DFT results

| Formula | Symmetry | Case | Method | Remark | Result |
|---|---|---|---|---|---|
| Ta2AlC MAX phase | P63/mmc | (10-10) top surface, current along [-12-10], single crystal with fully diffuse surfaces | r²SCAN + a Boltzmann size-effect model | not checked against measurements; its bulk resistivity comes from a calculation that missed its lab check | square-wire resistivity at 295 K (5 nm wide) 22.8 μΩ cm; square-wire resistivity at 295 K (10 nm wide) 16.4 μΩ cm; square-wire resistivity at 295 K (20 nm wide) 13.0 μΩ cm |
| rock-salt SnAs | #225 | Fuchs–Sondheimer p = 0, no grain-boundary scattering, averaged over orientations | RPBE + a Boltzmann size-effect model | not checked against measurements; its bulk resistivity comes from a calculation that missed its lab check; the phonons aren't converged | square-wire resistivity at 295 K (5 nm wide) 32.3 μΩ cm; square-wire resistivity at 295 K (10 nm wide) 21.4 μΩ cm; square-wire resistivity at 295 K (20 nm wide) 16.1 μΩ cm; square-wire resistivity at 295 K (50 nm wide) 13.2 μΩ cm |
| PtAg3 | #221 | Fuchs–Sondheimer p = 0, no grain-boundary scattering, averaged over orientations | PBEsol + a Boltzmann size-effect model | not checked against measurements; its bulk resistivity comes from a calculation that missed its lab check | square-wire resistivity at 295 K (5 nm wide) 22.3 μΩ cm; square-wire resistivity at 295 K (10 nm wide) 12.6 μΩ cm; square-wire resistivity at 295 K (20 nm wide) 7.68 μΩ cm; square-wire resistivity at 295 K (50 nm wide) 4.64 μΩ cm |
| BaAg5 | P6/mmm | (0001) top surface, current along [11-20], single crystal with fully diffuse surfaces | r²SCAN + a Boltzmann size-effect model | not checked against measurements; its bulk resistivity comes from a calculation that missed its lab check | square-wire resistivity at 295 K (5 nm wide) 77.4 μΩ cm; square-wire resistivity at 295 K (10 nm wide) 58.3 μΩ cm; square-wire resistivity at 295 K (20 nm wide) 47.9 μΩ cm |